Relaxed structures from a DFT study of MoF6 adsorbed on amorphous HfO2 with 6.7 F per nm²

They can include metastable forms and reference structures, such as a clean host or a free molecule. Learned potentials proposed many of the starting structures, and made any amorphous part.

A slab (F14H6Hf28MoO55), relaxed in r2SCAN+rVV10 with the first 49 atoms held:
104
Lattice="11.0452 0 0 -0.3012 10.8186 0 0 0 34" pbc="T T F"
H 3.936 6.808 5
O 4.146 7.473 5.655
H 0.503 1.544 6.021
H 2.618 3.776 6.006
O 1.034 0.885 6.479
O 1.971 3.436 6.627
H 6.892 8.544 6.691
O 1.544 9.102 6.869
O 9.528 8.735 7.066
Hf 3.057 7.979 7.209
H 4.377 10.627 7.22
O 2.018 6.307 7.3
O 4.565 9.685 7.311
O 6.901 8.257 7.61
Hf -0.088 9.996 7.559
O 10.165 4.413 7.75
Hf 2.333 1.742 7.914
O 4.261 1.958 7.916
Hf 1.026 4.792 7.981
H 6.879 6.044 7.958
O 9.872 0.572 8.287
O 6.962 5.309 8.578
O 7.571 2.533 8.751
Hf 8.725 8.243 8.782
O 1.72 0.124 8.932
Hf 5.617 9.168 9.042
O 1.548 3.061 9.13
Hf 8.717 4.309 9.109
O 3.958 7.954 9.117
Hf 5.618 2.347 9.356
O 9.403 6.454 9.389
O 10.53 9.066 9.431
O 5.564 0.263 9.567
Hf 8.797 1.012 9.78
O 7.66 9.826 9.836
O 0.983 5.385 9.872
O 5.046 4.194 9.951
O 6.887 7.56 9.973
O 9.74 2.813 10.215
Hf 6.206 5.764 10.69
O 1.466 8.172 10.661
Hf 0.733 10.249 10.7
Hf -0.152 6.857 10.828
Hf 0.517 3.438 10.92
O 7.726 4.499 10.956
O 4.279 2.079 11.061
O 6.846 1.814 11.203
Hf 3.387 7.977 11.179
O 5.192 9.052 11.168
O 9.93 0.18 11.223
O 0.953 1.47 11.348
O 4.19 6.132 11.376
O 10.288 5.046 11.578
O 2.783 10.178 11.555
Hf 5.127 0.29 11.69
Hf 7.459 8.772 11.662
O 9.373 8.138 11.829
Hf 4.058 3.962 11.862
O 2.076 4.134 12.176
O 6.854 6.989 12.368
Hf 7.375 3.101 12.625
O 5.862 4.529 12.716
O 0.403 9.855 12.741
O 6.657 10.29 12.771
Hf 10.675 0.991 12.971
O 0.404 6.851 12.97
O -0.059 3.114 13.152
O 2.976 8.059 13.22
O 4.352 0.168 13.549
O 8.776 1.767 13.461
O 3.761 2.781 13.559
Hf 10.257 5.114 13.551
O 8.357 4.457 13.811
Hf 2.2 10.073 13.762
Hf 10.241 8.512 13.944
O 9.199 10.244 13.937
O 1.445 1.136 14.013
O 6.307 1.967 13.966
Hf 1.856 3.29 14.122
Hf 7.214 6.125 14.085
O 9.135 6.765 14.173
Hf 7.659 0.366 14.382
Hf 1.995 6.773 14.419
F 5.265 6.714 14.52
O 3.237 5.08 14.623
O 0.767 5.005 14.81
O 1.034 8.568 14.888
Hf 4.485 1.608 15.01
O 7.182 8.265 15.073
F 2.93 10.796 15.636
F 6.598 5.041 15.724
F 5.987 0.392 15.771
F 2.671 2.519 15.852
F 9.514 8.514 15.947
F 4.953 3.363 16.078
Hf 4.571 5.463 16.079
F 3.167 7.104 16.095
F 7.926 10.37 16.229
Mo 7.537 8.365 16.785
F 5.924 7.076 17.009
F 8.256 6.704 17.078
F 6.201 9.306 17.578
F 3.896 5.171 17.818
F 8.597 8.946 18.181
